Computed values

We ran an optimally tuned hybrid (PBE-based) on tetragonal germanium(IV) oxide and found that its tuned share of exact exchange at short range is 26.7 % and its spread of the Wannier function that it's tuned on is 0.78 Å².